DFT results

MgCu2Ga (space group P4/mmm), +3.6% shear strain between [100] and [001] | r2SCAN meta-GGA | D(E) averaged from about 0.2 eV below to about 0.2 eV above EF 0.257 states/eV per atom | mean magnitude of the group velocity on the Fermi surface 11.12 10⁵ m/s | energy relative to the unstrained structure 3.656 meV atom⁻¹ | shearing stress (τ) 2.412 GPa
TiCdCu2S2Se2 (space group Fmm2) | HSE06 hybrid DFT | theoretical density 4.814 g/cm^3 | mean NN distance 2.356 Å | cell parameter a 8.011 Å | unit cell dimension b 8.003 Å | unit cell dimension c 10.96 Å | average distance from the Cd site to its 4 nearest neighbors 2.599 Å
Rb3CsAs4H4 (space group P1) | HSE06 hybrid DFT | highest phonon frequency at q = 0 for the cell used in the calculation 2040 cm⁻¹ | energy relative to the composition-weighted average of CsAsH and RbAsH in their C2/m forms 3.261 meV atom⁻¹
Cu2GeS2Se (space group Imm2), -1% biaxial strain in the (001) plane | r2SCAN meta-GGA | lowest zone-centre optic mode frequency (negative when imaginary) 68.37 cm⁻¹
Sc2SbP (space group P63/mmc) | PET-OMAD-S (machine-learned potential) (remark: without LO-TO splitting) | top zone-centre optical mode 328 cm⁻¹
Ca4Cu3AuGa2 (space group Cm) | r2SCAN meta-GGA | cell parameter a 6.945 Å | unit cell dimension b 8.970 Å | unit cell dimension c 6.959 Å | theoretical density 5.406 g/cm^3 | mean NN distance 2.739 Å | β angle of the conventional unit cell 103.1 degrees
InTaO4 (space group Cmmm), +2% uniaxial strain along [100] | r2SCAN meta-GGA | cell parameter a 6.901 Å | unit cell dimension b 6.990 Å | unit cell dimension c 3.131 Å | theoretical density 7.912 g/cm^3 | mean NN distance 2.021 Å | shortest bond length from Ta to its first coordination sphere 1.981 Å
Rb2SnGeSbBi (space group Cm) | r2SCAN meta-GGA | shear modulus (VRH average) 14.40 GPa | Young's modulus E in the Hill approximation 36.02 GPa | highest phonon frequency at q = 0 for the cell used in the calculation 194.8 cm⁻¹ | energy relative to the composition-weighted average of Rb2Sn2SbBi and Rb2Ge2SbBi in their P3m1 forms 8.269 meV atom⁻¹ | Poisson's ratio (Voigt–Reuss–Hill average) 0.251 | polycrystalline P-wave velocity 2.919 km/s
Y2SeS (space group R3m) | DFT-LDA (remark: without LO-TO splitting) | top zone-centre optical mode 336 cm⁻¹
Zn5Se4Te (space group I-4m2) | r2SCAN meta-GGA (remark: without LO-TO splitting) | top zone-centre optical mode 234 cm⁻¹
Al5P4Sb (space group Imm2) | PET-MAD-S 1.6 (machine-learned potential) (remark: without LO-TO splitting) | top zone-centre optical mode 441 cm⁻¹
CuBi2F8 (space group C2/m) | HSE06 hybrid DFT (remark: without LO-TO splitting) | top zone-centre optical mode 546 cm⁻¹
half-Heusler PtScSb, -2% biaxial strain in the (110) plane | r2SCAN meta-GGA | lowest zone-centre optic mode frequency (negative when imaginary) 154.2 cm⁻¹ | mean κ_lat (T = 300 K) 13.80 W m⁻¹ K⁻¹ | isotropic average of the lattice thermal conductivity tensor at room temperature in the absence of isotopic disorder 13.90 W m⁻¹ K⁻¹
InGa3PSb3 (space group P3m1) | HISS | calculated bandgap energy 0.00 eV
Mo4C3 (space group Cmmm) | HSE06 hybrid DFT (remark: doubtful: it includes the strain energy of another functional's geometry) | ΔEf -0.01 eV atom⁻¹
HfZrPtSe6 (space group P3m1), +3.38% shear strain between [11-20] and [1-100] | optB88-vdW (remark: doubtful: the gap is so narrow that the bands may be crossed or inverted) | calculated lowest direct band-gap energy E_dir 0.671 eV